DFT results

Y5PTe4 (No. 139) was studied in r²SCAN+rVV10, where its bare conduction-electron plasma energy E_p equals 3.75 eV, its minimum Drude plasma frequency over polarization directions equals 1.47 eV, its lowest plasmon excitation energy equals 1.89 eV, its width Δ(ħω) of the transparency band above the plasmon equals 0.00 eV, its solar absorptance of an opaque sample equals 56 % and its light transmittance τ_v of a 10 nm layer equals 61 %. Within r2SCAN meta-GGA, La2RuCu3Ga4 (No. 115) is found to have a bare conduction-electron plasma energy E_p of 3.79 eV, a minimum Drude plasma frequency over polarization directions of 2.54 eV, a lowest plasmon excitation energy of 13.50 eV, a Q_LSP (−ε′/ε″) at 633 nm of 0.46, a solar absorptance of an opaque sample of 37 % and a light transmittance τ_v of a 10 nm layer of 28 %. Within r2SCAN meta-GGA, Sr2Ca (I4/mmm) is found to have a bare conduction-electron plasma energy E_p of 3.37 eV, a lowest plasmon excitation energy of 4.36 eV, a width Δ(ħω) of the transparency band above the plasmon of 0.09 eV, a Q_LSP (−ε′/ε″) at 633 nm of 1.8, a solar absorptance of an opaque sample of 29 % and a light transmittance τ_v of a 10 nm layer of 64 %. Within r2SCAN meta-GGA, Ba2PdCu3 (No. 69) is found to have a bare conduction-electron plasma energy E_p of 3.80 eV, a minimum Drude plasma frequency over polarization directions of 2.98 eV, a lowest plasmon excitation energy of 6.54 eV, a solar absorptance of an opaque sample of 50 %, a light transmittance τ_v of a 10 nm layer of 35 % and a hyperbolic window width of 0.00 eV. Y3Sc2Rh3 (Cmcm) was studied in r2SCAN meta-GGA, where its bare conduction-electron plasma energy E_p equals 2.13 eV, its minimum Drude plasma frequency over polarization directions equals 1.65 eV, its lowest plasmon excitation energy equals 11.18 eV, its Q_LSP (−ε′/ε″) at 633 nm equals 0.01, its solar absorptance of an opaque sample equals 44 % and its light transmittance τ_v of a 10 nm layer equals 28 %. Sc2Ga2Te (R-3m) was studied in r2SCAN meta-GGA, where its bare conduction-electron plasma energy E_p equals 2.39 eV, its lowest plasmon excitation energy equals 15.60 eV, its solar absorptance of an opaque sample equals 52 %, its light transmittance τ_v of a 10 nm layer equals 23 %, its hyperbolic window width equals 0.00 eV and its mean ε2 over 800–2500 nm (interband only, no Drude term) equals 21. Y5Rh2Au2 (No. 64) was studied in r2SCAN meta-GGA, where its bare conduction-electron plasma energy E_p equals 2.59 eV, its minimum Drude plasma frequency over polarization directions equals 2.10 eV, its lowest plasmon excitation energy equals 11.72 eV, its Q_LSP (−ε′/ε″) at 633 nm equals 0.18, its solar absorptance of an opaque sample equals 42 % and its light transmittance τ_v of a 10 nm layer equals 28 %. Within r2SCAN meta-GGA, Ta4NbGeB2 (No. 140) is found to have a bare conduction-electron plasma energy E_p of 3.48 eV, a minimum Drude plasma frequency over polarization directions of 3.37 eV, a lowest plasmon excitation energy of 22.03 eV, a solar absorptance of an opaque sample of 46 %, a light transmittance τ_v of a 10 nm layer of 23 % and a hyperbolic window width of 0.00 eV. Within r2SCAN meta-GGA, Zr2AuAl (No. 47) is found to have a bare conduction-electron plasma energy E_p of 5.19 eV, a minimum Drude plasma frequency over polarization directions of 3.49 eV, a lowest plasmon excitation energy of 15.05 eV, a Q_LSP (−ε′/ε″) at 633 nm of 0.10, a solar absorptance of an opaque sample of 41 % and a light transmittance τ_v of a 10 nm layer of 28 %. LaAu4Zn6 (No. 187) was studied in r2SCAN meta-GGA, where its bare conduction-electron plasma energy E_p equals 5.31 eV, its minimum Drude plasma frequency over polarization directions equals 4.43 eV, its lowest plasmon excitation energy equals 11.53 eV, its Q_LSP (−ε′/ε″) at 633 nm equals 1.2, its solar absorptance of an opaque sample equals 27 % and its light transmittance τ_v of a 10 nm layer equals 29 %. Within r2SCAN meta-GGA, Sr2Ru2Ga3 (No. 12) is found to have a bare conduction-electron plasma energy E_p of 3.18 eV, a minimum Drude plasma frequency over polarization directions of 1.89 eV, a lowest plasmon excitation energy of 13.22 eV, a Q_LSP (−ε′/ε″) at 633 nm of 0.30, a solar absorptance of an opaque sample of 47 % and a light transmittance τ_v of a 10 nm layer of 37 %. Sc3IrAl3Ge2 (No. 189) was studied in r2SCAN meta-GGA, where its bare conduction-electron plasma energy E_p equals 2.78 eV, its minimum Drude plasma frequency over polarization directions equals 2.64 eV, its lowest plasmon excitation energy equals 16.64 eV, its solar absorptance of an opaque sample equals 52 %, its light transmittance τ_v of a 10 nm layer equals 22 % and its hyperbolic window width equals 0.00 eV. Within r2SCAN meta-GGA, β-ThAs2 is found to have a bare conduction-electron plasma energy E_p of 5.00 eV, a minimum Drude plasma frequency over polarization directions of 3.19 eV, a lowest plasmon excitation energy of 16.86 eV, a solar absorptance of an opaque sample of 48 %, a light transmittance τ_v of a 10 nm layer of 48 % and a hyperbolic window width of 0.00 eV. SrLa2Mg9 (R-3m) was studied in r2SCAN meta-GGA, where its bare conduction-electron plasma energy E_p equals 3.09 eV, its minimum Drude plasma frequency over polarization directions equals 3.03 eV, its lowest plasmon excitation energy equals 10.25 eV, its Q_LSP (−ε′/ε″) at 633 nm equals 0.88, its solar absorptance of an opaque sample equals 31 % and its light transmittance τ_v of a 10 nm layer equals 30 %. Within r2SCAN meta-GGA, Sr2Pd6ZnB (No. 166) is found to have a bare conduction-electron plasma energy E_p of 3.54 eV, a minimum Drude plasma frequency over polarization directions of 3.42 eV, a Q_LSP (−ε′/ε″) at 633 nm of 0.03, a solar absorptance of an opaque sample of 45 %, a light transmittance τ_v of a 10 nm layer of 25 % and a hyperbolic window width of 0.00 eV. Ag3ZnAl4 (No. 71) was studied in r2SCAN meta-GGA, where its bare conduction-electron plasma energy E_p equals 6.08 eV, its minimum Drude plasma frequency over polarization directions equals 5.98 eV, its lowest plasmon excitation energy equals 12.60 eV, its Q_LSP (−ε′/ε″) at 633 nm equals 0.36, its solar absorptance of an opaque sample equals 29 % and its light transmittance τ_v of a 10 nm layer equals 12 %. Y6AsTe3Se2 (No. 12) was studied in r²SCAN+rVV10, where its bare conduction-electron plasma energy E_p equals 3.24 eV, its minimum Drude plasma frequency over polarization directions equals 2.36 eV, its lowest plasmon excitation energy equals 16.20 eV, its Q_LSP (−ε′/ε″) at 633 nm equals 0.36, its solar absorptance of an opaque sample equals 51 % and its light transmittance τ_v of a 10 nm layer equals 63 %. Within r2SCAN meta-GGA, Fe3Zn (No. 65) is found to have a bare conduction-electron plasma energy E_p of 4.26 eV, a minimum Drude plasma frequency over polarization directions of 1.56 eV, a lowest plasmon excitation energy of 15.69 eV, a Q_LSP (−ε′/ε″) at 633 nm of 0.24, a solar absorptance of an opaque sample of 37 % and a light transmittance τ_v of a 10 nm layer of 22 %. Within r2SCAN meta-GGA, Ti2Rh5Ir (No. 55) is found to have a bare conduction-electron plasma energy E_p of 5.33 eV, a minimum Drude plasma frequency over polarization directions of 5.24 eV, a lowest plasmon excitation energy of 9.76 eV, a solar absorptance of an opaque sample of 33 %, a light transmittance τ_v of a 10 nm layer of 9 % and a hyperbolic window width of 0.00 eV. Cu3SbS4 (No. 215) was studied in r2SCAN meta-GGA, where its bare conduction-electron plasma energy E_p equals 1.88 eV, its solar absorptance of an opaque sample equals 71 %, its light transmittance τ_v of a 10 nm layer equals 58 % and its mean ε2 over 800–2500 nm (interband only, no Drude term) equals 9.7. Within r2SCAN meta-GGA, BaCa2LaCu (No. 123) is found to have a bare conduction-electron plasma energy E_p of 2.41 eV, a minimum Drude plasma frequency over polarization directions of 2.20 eV, a lowest plasmon excitation energy of 8.99 eV, a Q_LSP (−ε′/ε″) at 633 nm of 0.66, a solar absorptance of an opaque sample of 40 % and a light transmittance τ_v of a 10 nm layer of 42 %. Within r2SCAN meta-GGA, Sr2PtGa3 (No. 194) is found to have a bare conduction-electron plasma energy E_p of 3.58 eV, a minimum Drude plasma frequency over polarization directions of 3.04 eV, a lowest plasmon excitation energy of 12.59 eV, a Q_LSP (−ε′/ε″) at 633 nm of 0.19, a solar absorptance of an opaque sample of 44 % and a light transmittance τ_v of a 10 nm layer of 31 %. Within r2SCAN meta-GGA, CaZrMn4Si4 (No. 123) is found to have a bare conduction-electron plasma energy E_p of 2.85 eV, a minimum Drude plasma frequency over polarization directions of 2.78 eV, a lowest plasmon excitation energy of 17.77 eV, a solar absorptance of an opaque sample of 47 %, a light transmittance τ_v of a 10 nm layer of 25 % and a hyperbolic window width of 0.00 eV. PrPdIn2 (No. 107) was studied in r2SCAN meta-GGA, where its bare conduction-electron plasma energy E_p equals 1.36 eV, its minimum Drude plasma frequency over polarization directions equals 1.26 eV, its lowest plasmon excitation energy equals 12.04 eV, its solar absorptance of an opaque sample equals 43 %, its light transmittance τ_v of a 10 nm layer equals 21 % and its hyperbolic window width equals 0.00 eV. PtCu4Si (No. 12) was studied in r2SCAN meta-GGA, where its bare conduction-electron plasma energy E_p equals 6.30 eV, its minimum Drude plasma frequency over polarization directions equals 5.55 eV, its lowest plasmon excitation energy equals 17.45 eV, its Q_LSP (−ε′/ε″) at 633 nm equals 0.82, its solar absorptance of an opaque sample equals 31 % and its light transmittance τ_v of a 10 nm layer equals 36 %. Within r2SCAN meta-GGA, CaZrZn17 (No. 160) is found to have a bare conduction-electron plasma energy E_p of 3.81 eV, a lowest plasmon excitation energy of 12.48 eV, a Q_LSP (−ε′/ε″) at 633 nm of 0.04, a solar absorptance of an opaque sample of 35 %, a light transmittance τ_v of a 10 nm layer of 14 % and a hyperbolic window width of 0.00 eV. Ni3Cu (No. 194) was studied in r2SCAN meta-GGA, where its bare conduction-electron plasma energy E_p equals 5.81 eV, its minimum Drude plasma frequency over polarization directions equals 5.49 eV, its Q_LSP (−ε′/ε″) at 633 nm equals 0.63, its solar absorptance of an opaque sample equals 29 %, its light transmittance τ_v of a 10 nm layer equals 23 % and its hyperbolic window width equals 0.00 eV. NbFe2Ir (P4/mmm) was studied in r2SCAN meta-GGA, where its bare conduction-electron plasma energy E_p equals 5.40 eV, its minimum Drude plasma frequency over polarization directions equals 5.34 eV, its lowest plasmon excitation energy equals 14.85 eV, its solar absorptance of an opaque sample equals 37 %, its light transmittance τ_v of a 10 nm layer equals 14 % and its hyperbolic window width equals 0.00 eV. Within r2SCAN meta-GGA, Ca2MgIn8 (No. 123) is found to have a bare conduction-electron plasma energy E_p of 5.97 eV, a lowest plasmon excitation energy of 11.28 eV, a Q_LSP (−ε′/ε″) at 633 nm of 1.5, a solar absorptance of an opaque sample of 18 %, a light transmittance τ_v of a 10 nm layer of 22 % and a hyperbolic window width of 0.00 eV. Within r2SCAN meta-GGA, FeCo2RhN (No. 123) is found to have a bare conduction-electron plasma energy E_p of 3.79 eV, a minimum Drude plasma frequency over polarization directions of 3.66 eV, a lowest plasmon excitation energy of 9.45 eV, a solar absorptance of an opaque sample of 43 %, a light transmittance τ_v of a 10 nm layer of 18 % and a hyperbolic window width of 0.00 eV. LaMg5Ni2 (No. 71) was studied in r2SCAN meta-GGA, where its bare conduction-electron plasma energy E_p equals 4.68 eV, its minimum Drude plasma frequency over polarization directions equals 4.22 eV, its lowest plasmon excitation energy equals 11.68 eV, its Q_LSP (−ε′/ε″) at 633 nm equals 0.49, its solar absorptance of an opaque sample equals 29 % and its light transmittance τ_v of a 10 nm layer equals 24 %. TiCoPd2 (No. 123) was studied in r2SCAN meta-GGA, where its bare conduction-electron plasma energy E_p equals 3.22 eV, its minimum Drude plasma frequency over polarization directions equals 2.96 eV, its lowest plasmon excitation energy equals 10.66 eV, its solar absorptance of an opaque sample equals 38 %, its light transmittance τ_v of a 10 nm layer equals 9 % and its hyperbolic window width equals 0.00 eV.